3C-silicon carbide in F-43m, Ga_{C} defect, charge +2, 3 unpaired electrons, no free-carrier scattering, 1e20 defects/cm³ by HSE06 (partly with r2SCAN force constants) + T-matrix and Boltzmann transport (remark: the same calculation in r2SCAN missed its lab check on dopants that give free carriers; the defect's scattering is probably a little low; leaves out scattering by the defect's spin or reorientation; may not be converged in the phonon mesh; from a small supercell, whose images affect the defect strongly) => thermal conductivity (lattice part, 200 K) 284 W/(m K), thermal conductivity (lattice part, 400 K) 170 W/(m K), thermal conductivity (lattice part, 600 K) 124 W/(m K)